At the PBE+U level, orthorhombic Co6Gd4Hg11Pr (Cmmm) shows a formation energy of -0.1 eV per atom.

At the PBE+D3(BJ) level, hexagonal ReS8V2W (P-6m2) shows a formation energy of -0.9 eV per atom.

According to r²SCAN, Ti2WGe6 (C222) has a formation energy of -0.2 eV per atom.

According to MACE-MPA-0 (machine-learned potential), SnSi5C6 (Pm) has a formation energy of 0.0 eV per atom.

According to GGA-PBEsol, AuGaS2 (R-3m) has a formation energy of -0.4 eV per atom.

According to r2SCAN+rVV10, orthorhombic Br2Cr2IP (Pmm2) (remark: doubtful: it includes the strain energy of another functional's geometry) has a formation energy of -0.7 eV per atom.

At the GGA-PBEsol level, orthorhombic Cr2O3S3 (Cmmm) shows a formation energy of -0.7 eV per atom.

At the SevenNet-0 (machine-learned potential) level, monoclinic ordered Sn0.25Ge0.75O2 (C2) shows a formation energy of -1.6 eV per atom.

According to rVV10, orthorhombic BrCrS (Pmmn) has a formation energy of -0.9 eV per atom.

According to GGA-PBE, inverse Heusler CoMn2Si (remark: doubtful) has a formation energy of -0.4 eV per atom.

According to r2SCAN+rVV10, orthorhombic AlBSb2 (Amm2) (remark: doubtful: it includes the strain energy of another functional's geometry) has a formation energy of 0.7 eV per atom.

At the PET-MAD-S 1.6 (machine-learned potential) level, tetragonal BrCl2CsPb (P4/mmm) shows a formation energy of -1.7 eV per atom.

According to MACE-MPA-0 (machine-learned potential), Co3Au3PdZn (P4mm) has a formation energy of 0.1 eV per atom.

At the r²SCAN level, orthorhombic NbO8TiV2 (Immm) (remark: doubtful: it includes the strain energy of another functional's geometry) shows a formation energy of -2.9 eV per atom.

According to MACE-MPA-0 (machine-learned potential), orthorhombic CuNi3 (Cmmm) has a formation energy of 0.1 eV per atom.

According to SevenNet-0 (machine-learned potential), tetragonal HfRuSe4 (P4/mmm) has a formation energy of -0.5 eV per atom.

According to LDA, AlB2Mn2 MAB phase (spins ferromagnetic) (remark: doubtful: it includes the strain energy of another functional's geometry) has a formation energy of -0.5 eV per atom.

At the PET-OMat-S (machine-learned potential) level, tetragonal S3W (P4/nmm) (remark: doubtful: it includes the strain energy of another functional's geometry) shows a formation energy of -0.1 eV per atom.

According to SCAN, orthorhombic Ge4HfNb (F222) (remark: doubtful: it includes the strain energy of another functional's geometry) has a formation energy of -0.4 eV per atom.

According to PBE+U, tetragonal Gd2La2Ni3O10 (I4/mmm) has a formation energy of -2.6 eV per atom.

According to PET-MAD-S 1.6 (machine-learned potential), monoclinic Al3GaIn2P6 (Cm) has a formation energy of -0.6 eV per atom.

At the PBE+U level, orthorhombic AgBiMn2O6 (Cmmm) shows a formation energy of -1.4 eV per atom.

At the PBE+U level, monoclinic ordered Na0.5Li1.5CrO3 (P2/c) shows a formation energy of -2.2 eV per atom.

According to AM05, rhombohedral ordered CaSe0.5Te0.5 (R3m) has a formation energy of -1.5 eV per atom.

At the r²SCAN level, monoclinic Au3S2Tl (C2/m) shows a formation energy of -0.1 eV per atom.

According to GGA-PBE, tetragonal Al2NiTa (I4/mmm) has a formation energy of -0.1 eV per atom.

At the GGA-PBE level, orthorhombic O4ScTa (Pbcn) shows a formation energy of -3.1 eV per atom.

According to GGA-PBEsol, rhombohedral Cr3O7P (R3m) has a formation energy of -1.9 eV per atom.

At the GGA-PBEsol level, Y2ScGaN4 (P2/m) shows a formation energy of -1.4 eV per atom.

At the r²SCAN level, trigonal Cu5MgS3Se3 (P3m1) shows a formation energy of -0.4 eV per atom.

According to r²SCAN, hexagonal MoSn2 (P6222) has a formation energy of 0.2 eV per atom.

At the GGA-PBE level, cubic CuFeMn4O8 (F-43m) (remark: not the ground state; doubtful: it includes the strain energy of another functional's geometry) shows a formation energy of -1.6 eV per atom.